Crystal & Case & Theory & Remark & Core-level Ga 2p3/2 binding-energy shift (relative to the substrate's own line) [eV] \\
\hline
bare β-Ga2O3(010) & surface Ga atom (bonded to 3 O, and to Cl of the adsorbate; 0.1 Å below the adsorbate-free surface's top heavy atom; Ga-O 1.76 to 1.87 Å, Ga-adsorbate Cl 2.41 Å; one of 2 alike) beside reacted SiHCl3 (split into Cl2HSi (on Ga and O) and Cl (on Ga)), coverage 0.73 per nm² & PBEsol ΔSCF on r2SCAN+rVV10 geometries & its lab check passed, but had no case like this; the surface is metastable, as it has a lower form; other products may be lower & 0.20 \\